DFT results

KSiBO4 [P31c, No. 159], gap: HSE06, wavelength: 193, thickness: 500
functional: PBE with spin-orbit coupling, by independent particles and with the shift to HSE06's gap, where absorption reaches 1 per μm
photon energy at which absorption reaches 1 per μm with spin-orbit coupling: 8.86 eV

TlBF6 [P21, No. 4], gap: HSE06, wavelength: 589, thickness: 500
functional: r²SCAN with spin-orbit coupling, by independent particles and with the shift to HSE06's gap, where absorption reaches 1 per μm
remark: 0.44 eV above the gap
photon energy at which absorption reaches 1 per μm with spin-orbit coupling: 4.24 eV